DFT results

TlAg2PdF8 in Cmmm
functional: r2SCAN
ΔH_f: -1.55 eV per atom

Sc2Ga3Si2 in C2/m
functional: r2SCAN
ΔH_f: -0.49 eV per atom

YNi12 in I4/mmm
functional: r2SCAN
ΔH_f: -0.09 eV per atom

Sc3ZrPd4 in R-3m
functional: r2SCAN
ΔH_f: -0.82 eV per atom

Cs2AmF8 in I4/mmm
functional: r2SCAN
ΔH_f: -2.83 eV per atom

La3O4Br in Cmcm
functional: r2SCAN
ΔH_f: -3.55 eV per atom

Y5ZrRu6 in Immm
functional: r2SCAN
ΔH_f: -0.37 eV per atom

BiZnVO5 in P2_1/c
functional: r2SCAN
ΔH_f: -1.99 eV per atom